formula; system; functional; remark; Nb contribution to the conduction band minimum [%]; CBM spin splitting (minority − majority) [eV]
ZnO (P63mc) with Nb on 2.78% of the Zn sites (1.2×10²¹ cm⁻³); periodic array of neutral dopants, at the undoped r2SCAN lattice, site symmetry m, no spin-orbit coupling; TASK on r2SCAN geometries; "not checked against measurements; another form is close in energy, and other methods may prefer it"; 1.0; 0.069
InGaZnO₄ (space group R3m) doped with 1.4×10²¹ cm⁻³ Nb on 11.1% of the In sites; crystal with Ga and Zn in separate layers, periodic array of neutral dopants, at the undoped r2SCAN lattice, site symmetry m, no spin-orbit coupling; r²SCAN; "not checked against measurements; another form is close in energy, and other methods may prefer it"; 2.7; 0.038